1. TiMo4S8Se2 (Cm): r²SCAN+D3(BJ) lattice constant a 15.39 Å, lattice constant b 3.225 Å, lattice constant c 11.19 Å, density 5.075 g/cm³, mean distance to the nearest neighbour 2.411 Å, β of the conventional cell 94.34 °
2. CuC4N2H4Cl2 (No. 12), two-dimensional (2D) nanosheet, 3-layer slab: HSE06+D3 magnetic moment 0.1 μB per atom